Simulation summary

Q: What does r²SCAN give for cleavage through a sheet of Te on Si sites in the (111) plane of Si in Fd-3m (1.95 Te per nm² or 1 per 4 primitive cells of the plane, neutral cell, cut between atomic planes 2.36 Å apart, with Te on the relaxed surface after cleaving)?
A: The net Bader charge of tellurium is -0.51 e, the d_min(Te-Si) is 2.617 Å and the signed perpendicular distance Δz of Te above the outermost atom of the host is -0.03 Å.

Task: estimate the ωB97M(2)//PBE0-D3(BJ) result for the gas-phase reaction Ru(CO)4(CNMe) → Ru(CO)4 + CNMe (CNMe: methyl isocyanide) (remark: this method missed its lab check).
Answer: reaction enthalpy for bond cleavage at 298 K 166.0 kJ/mol